crystal, symmetry, case, method, remark, result
BiIn₂Pd₈, Cmmm, "Sn_{In} defect, 1-in-6 replacement", r²SCAN+SOC, doubtful: it includes the strain energy of another functional's geometry, ΔE_sub 0.0 eV
BaFeMnP₂, I-4m2, "(100) slab, film thickness 7.6 Å", HSE06, -, calculated bandgap energy 0.0 eV
Fe₃GeSn, R-3m, "(10-11) slab, film thickness 4.2 Å", PBEsol+DMFT, -, highest long-lived on-site d-electron moment in the paramagnetic (PM) phase 2.167 μ_B; maximum instantaneous local moment of a d shell 2.523 μ_B
BiGaO3, R-3, "(11-20) surface, 10.3 Å film", r²SCAN+D3(BJ)-ATM, -, calculated bandgap energy 3.1 eV
disilicon tritelluride, -, "v_{Si}× defect (4-fold site) in a sheet, 30-atom host supercell, Si-rich regime", r²SCAN, -, formation enthalpy 0.3 eV
CdSe₃Te₃Zn₅, Cm, "Au_{Zn} defect (site 3 of 5), 1-in-15 replacement", HSE06, -, calculated widest band gap in the vicinity of the Fermi level 1.702 eV; calculated energy separation between the highest filled and lowest empty states 0.000 eV
Mg2Pt3Si, R-3m, "neutral Mg-on-Si antisite, 24-atom cell", r²SCAN, -, N(E) within ~0.4 eV of EF 0.225 states/eV per atom
AlTi₃Zn, Cmcm, "(110) slab, film thickness 7.6 Å", LDA, doubtful: it includes the strain energy of another functional's geometry, E_surf 2.2 J m⁻²
antimony sulfide, -, 2D sheet, r²SCAN, -, electron affinity (EA) 4.0 eV
CrCo3, P4/mmm, "Ir substituting for Co (next to 8 Co and 4 Cr), 1 in 24", PBEsol, doubtful, total spin magnetic moment of the cell 22.56 μ_B
LiTaCoGa, F-43m, "Hf substituting for Ta, 1 in 8", r²SCAN, -, a 5.889 angstrom; average bond length at the dopant site (8 nearest neighbors) 2.591 angstrom; relative change in volume per atom 0.946 %
CuPt₉Sn₂, P4/mmm, "Cu_{Pt}× defect (site 3 of 4), supercell size: 24 atoms", r²SCAN, -, N(E) within ~0.4 eV of EF 0.657 states/eV per atom
Ag₂SeSrTe, P3m1, "v_{Sr}× defect, 30-atom host supercell, chemical potentials taken from the elemental phases", PET-OMat-S (machine-learned potential), -, formation enthalpy 4.3 eV
Ba₂Sb₄Sn₂Sr, C2/m, "Si_{Sb} defect (7-fold site), 1-in-16 replacement", HSE06, -, ΔE_sub 0.8 eV
CaGeMg, Pnma, "(100) slab, film thickness 14.8 Å", HSE06, -, valence band maximum below the vacuum level 2.2 eV
SSn₂Te, Pmc2₁, "(010) slab, film thickness 4.6 Å", HSE06, "doubtful: the cells may differ in a second way, such as a distortion that only some of them made, so their differences needn't come from the stated change", calculated bandgap energy 1.8 eV
AgGa₄InTe₈, C2, -, HSE06, -, calculated widest band gap in the vicinity of the Fermi level 0.931 eV; calculated energy separation between the highest filled and lowest empty states 0.931 eV
TiNb, I4/mmm, "(110) surface, 14.7 Å film", PBEsol, -, N(E) within ~0.2 eV of EF 1.563 states/eV per atom
Li₂PdSb, F-43m, -, WC, -, N(E) within ~0.4 eV of EF 0.314 states/eV per atom
AlIrLa, Pnma, -, PBEsol, without LO-TO splitting, top zone-centre optical mode 287 cm^-1
CaRhNiSi2, I-4m2, "(100) surface, 7.9 Å film", r²SCAN, -, work function Φ 4.1 eV
MoSe₆TaW, Cm, "Mo_{Se}× defect (site 3 of 6), 27-atom host supercell, chemical potentials taken from the elemental phases", r²SCAN, doubtful: it includes the strain energy of another functional's geometry, formation enthalpy 4.1 eV
Au₂Ge₂La, P4/nmm, "v_{Ge}× defect (5-fold site), supercell size: 30 atoms", r²SCAN, -, average outward movement of the atoms coordinating the defect site -0.383 angstrom; max. displacement of host atoms 2.317 angstrom
AgGaMg₂Se₄, I-42m, -, r²SCAN+rVV10, -, ΔEf -1.0 eV atom⁻¹